Calculated properties

1. Mn2FeSn in F-43m, neutral Mn-on-Fe antisite, 32-atom cell: GAM density of states within about 0.4 eV of the Fermi level 0.932 states/eV per atom, spin polarisation near the Fermi level -40.65 %, net spin moment of the cell 66.71 μB, largest spin moment on one atom 3.215 μB
2. ZrScMg in P4/nmm, No. 129, (1 0 0)-oriented surface, 8.0 Å film: HSE calculated band gap 0.00 eV
3. W2TaB4 in Immm, No. 71, neutral hydrogen in an interstitial position, 35-atom cell, from the pure elements: GGA-PBEsol formation energy 1.51 eV
4. Cr6ZrGe6 in P6/mmm, No. 191, (10-11)-oriented surface, 7.6 Å film: r²SCAN+rVV10 (remark: doubtful) density of states within about 0.2 eV of the Fermi level 0.622 states/eV per atom, spin polarisation near the Fermi level 13.13 %, largest spin moment on one atom 3.068 μB
5. MgSrBaH6 in P3m1, No. 156: r²SCAN (remark: doubtful) mean electron effective mass 0.42 electron masses
6. TiTaNb3 in C2/m: HSE density of states within about 0.2 eV of the Fermi level 1.129 states/eV per atom
7. Ta3Mo in Pmma, neutral Ta vacancy (site 1 of 3), 32-atom cell, Mo-rich: SCAN+rVV10 (remark: doubtful: it includes the strain energy of another functional's geometry) formation energy 4.64 eV
8. TiMgLi2O4 in I-4m2, No. 119, (1 0 0)-oriented surface, 8.1 Å film: GGA-PBEsol electron affinity 2.66 eV
9. Cu2Nb8O21 in C2/m: HSE formation energy -2.50 eV per atom
10. InAg3Mg2 in Cmmm, No. 65, neutral hydrogen in an interstitial position, 36-atom cell, from the pure elements: r²SCAN formation energy 0.58 eV
11. Ir4Sc2Mg2B in I4/mmm, No. 139, (1 0 1)-oriented surface, 9.4 Å film: r²SCAN work function 4.06 eV
12. AlRh3Ca2 in R-3m, No. 166, neutral antisite aluminum on the calcium sublattice, 24-atom cell: SOGGA density of states within about 0.4 eV of the Fermi level 0.682 states/eV per atom
13. CuInTe2 in R3m, neutral Te vacancy (next to 3 Cu and 1 In), 28-atom cell: DFT-LDA density of states within about 0.4 eV of the Fermi level 0.175 states/eV per atom
14. Ag2TeCl6 in R-3, No. 148, free-standing 2D crystal, 2 layers: PBEsol+D3(BJ) electron affinity 4.69 eV
15. Sn4Fe in P4/mcc, No. 124, (1 0 1)-oriented surface, 4.2 Å film: HSE calculated band gap 0.00 eV
16. CaO3 in Aea2, No. 41: MACE-MPA-0 (machine-learned potential) lowest optical phonon at the zone centre (negative if imaginary) 124.5 cm⁻¹
17. Mn2AuN in R-3m, (11-20) surface, 5.7 Å film: GGA-PBEsol density of states within about 0.2 eV of the Fermi level 0.643 states/eV per atom, spin polarisation near the Fermi level -7.76 %, largest spin moment on one atom 2.633 μB
18. IrNb2Si2 in C2/m, No. 12, neutral hydrogen in an interstitial position, 30-atom cell: r²SCAN largest shift of a host atom 0.085 Å
19. Rh3W in P63/mmc, No. 194, palladium atom occupying a tungsten lattice site, 1 in 6: GGA-PBEsol substitution energy 1.54 eV
20. ordered Cd0.2Zn0.8S in Imm2, No. 44, (1 0 0)-oriented surface, 5.8 Å film: DFT-LDA electron affinity 4.12 eV
21. In2YKI6 in R3, No. 146, neutral vacancy on the iodine sublattice (4-fold site), 30-atom cell: r²SCAN net spin moment of the cell 1 μB, largest spin moment on one atom 0.308 μB
22. In3AgAu2YCa2 in Amm2, No. 38, (0 1 0)-oriented surface, 6.8 Å film: r²SCAN surface energy 1.00 J/m²
23. SnPbS2 in P21/c, No. 14, indium atom occupying a lead lattice site, 1 in 8: HSE (remark: doubtful: it includes the strain energy of another functional's geometry) substitution energy 0.82 eV
24. CuCoCl3I in P1: MACE-MPA-0 (machine-learned potential) volume 31.8 Å³ per atom
25. ordered Mg0.2Zn0.8S0.8Se0.2 in Imm2, No. 44, (1 0 0)-oriented surface, 3.9 Å film: GGA-PBEsol electron affinity 3.31 eV
26. Pt4NiGa in Cmmm: r²SCAN volume 14.3 Å³ per atom
27. TiSc4Sb5, (001) thin film, about 14 Å thick ({100} on the underlying cubic axes), with Zr for the outermost Sc: DFT-LDA density of states within about 0.2 eV of the Fermi level 0.722 states/eV per atom
28. TiV5W2 in I4/mmm, Hf substituting for Ti, 1 in 4: r²SCAN substitution energy 0.69 eV
29. 211 MAX phase AlTi2C, tungsten atom occupying a titanium lattice site, 1 in 16: GGA-PBEsol density of states within about 0.4 eV of the Fermi level 0.395 states/eV per atom
30. Ca5Ge3 in I4/mcm: r²SCAN lattice constant a 7.692 Å, lattice constant c 14.80 Å [observed: a = 7.74, c = 14.66 Å (Cr5B3 type, single crystal)]
31. orthorhombic yttrium indium oxide, (0 0 1)-oriented surface, 8.2 Å film: SG4 ionization potential 5.77 eV
32. germanium ditelluride in I-42d, No. 122, (1 1 0)-oriented surface, 10.3 Å film: HSE12 (remark: doubtful: it includes the strain energy of another functional's geometry) surface energy 0.42 J/m²